Simulation summary

## Ti(N(CH3)2)2 adsorbed on N/Ti-terminated TiN(100)
rev-vdW-DF2 results
adsorbate net charge from Bader charge analysis: -0.08 e
adsorption-induced work function shift Δφ for a surface area of 1.07 nm² per adsorbate: -0.25 eV
wavenumber of the stiffest harmonic adsorbate mode: 3006 cm-1

## F⁻ production by DEA to gas-phase SiHF3 with SiHF2 as the neutral fragment
PBE0-D3(BJ)//ωB97X-D3(BJ) results
remark: not checked against measurements
thermochemical onset at 0 K: 3.50 eV

## C (Fd-3m), F on C's site, charge +2, spin 1/2, about C3v symmetry, nucleus: F with 1 C at 1.46 Å, part of the defect, 1.95 Å from the atom with the most spin
r2SCAN on HSE06 geometries results
remark: in a test radical the isotropic part was over 25% off the all-electron value
¹⁹F isotropic hyperfine interaction A_iso: 3034 MHz
¹⁹F axial hyperfine parameter (A∥ − a_iso)/2: -2.89 MHz

## clean (111) surface of rhodium, C atom (bonded to H and 2 C, and to 2 Rh of the surface) of intact adsorbed Ru(EtCp)2, 1.01 nm⁻² coverage
r2SCAN ΔSCF on r2SCAN+rVV10 geometries results
remark: its lab check passed, but had no case like this; partly dissociated, with a bond stretched by over 18%
C 1s BE (vs. E_F, one-point calibration to experiment): 284.41 eV

## N2H4 on Cp-precovered Ru(0001) (1.9 Cp/nm²), slab area 1.59 × 10⁻¹⁴ cm² per cell
optB88-vdW//rev-vdW-DF2 results
remark: the same calculation in rev-vdW-DF2 missed its lab check on clean surfaces; the clean surface's cell may differ in width
adsorption energy relative to that on the clean surface (positive = destabilized): 0.45 eV

## a free-standing (111) film of 5 cation layers cut from non-polar orthorhombic (Pbcn) Hf0.5Zr0.5O2, indexed on a 4.9 × 5.7 × 5.2 Å cell, Hf and Zr in alternate planes, with 2 H2O taken up on each face per 48 Å² cell
r2SCAN+rVV10 results
remark: not checked against measurements; sensitive to the arrangement of H
mean bond distance of OH bridging 2 cations on the side with the higher vacuum level: 2.14 Å
mean QTAIM charge of OH bonded to 2 cations at the surface with the higher vacuum energy level: -0.68 e
average bond distance d_avg on the higher-vacuum-level face for H2O coordinated by 1 cation: 2.25 Å
average Bader charge of H2O bonded to 1 cation on the surface with the higher vacuum level: 0.00 e

## bare monoclinic ZrO2(-111), F atom (bonded to Zr of the surface) of reacted hexafluorobutadiene (split into C4F4 (on O and Zr) and 2 × F (on Zr)), coverage 0.75 per nm²
HSE06 ΔSCF on r2SCAN+rVV10 geometries results
remark: not checked against measurements; other products may be lower
F 1s core-level shift relative to F bonded to C in gas-phase C4F6 (heavy-atom neighbor at 1.31 Å): -6.09 eV

## SiC/NbSi2(10-12) (Si-terminated)
rev-vdW-DF2 results
adsorbate net charge from Bader charge analysis: -1.77 e
adsorption-induced work function shift Δφ for a surface area of 1.53 nm² per adsorbate: -0.06 eV
wavenumber of the stiffest harmonic adsorbate mode: 761 cm-1

## N_Si + H near the Al2O3/Si(001) interface, 3.5 Å deep in Si, interface 1, top Al2O3/Si(001) interface
DFT-r2SCAN results
remark: one site in one model; the passivant doesn't stay bonded at the defect; not checked against measurements
passivation reaction energy ΔE_r (products minus reactants, H2 molecules as the atom reservoir, E_F at mid-gap of Si): -0.72 eV

## O vacancy near the interface of a-HfO2 on ML WS2, 6.1 Å into the amorphous HfO2 from interface 1, total charge +1, reaction: H in the O vacancy → the vacancy + H on a nearby anion
HISS + transition-state theory with a kT/h prefactor results
remark: one path at one site in one model; not checked against measurements
log10(k_forward [s⁻¹]), ZPE included, at 125 °C: -25.1
log10(k_forward [s⁻¹]), ZPE included, at 400 °C: -9.4
log10 of the reverse-reaction rate per second with zero-point vibrational energy correction, 125 °C: 10.0
log10 of the reverse-reaction rate per second with zero-point vibrational energy correction, 400 °C: 11.4

## Ba-doped polar orthorhombic Hf0.5Zr0.5O2 (Pca2₁) with Ba on 9.38% of cation sites and charge-compensating vacancies on 4.69% of O sites, fully relaxed, single Zr15Hf14Ba3O61 SQS
r2SCAN+rVV10 results
remark: not checked against measurements; a more distorted form of the stress-free polar phase is lower
unit-cell edge length a: 5.300 Å
lattice constant b: 5.070 Å
lattice parameter c: 5.174 Å

## amorphous In-Zn oxide (In:Zn = 1:1), O atom (bonded to 1 In and 3 Zn; 3.24 Å from the defect) at interstitial H (charge -1; as a hydroxyl; nearest metals In at 2.7 Å, In at 2.7 Å, In at 2.9 Å, In at 3.1 Å and Zn at 3.1 Å)
HSE06 on r2SCAN geometries results
remark: such values missed their lab check; a learned potential made the glass; it may ionize in a larger cell; metals trap two of the electrons, and in HSE06 such forms are almost never as stable as charge +1; includes a lasting rearrangement of the glass
¹⁷O QCC (C_Q): 1.71 MHz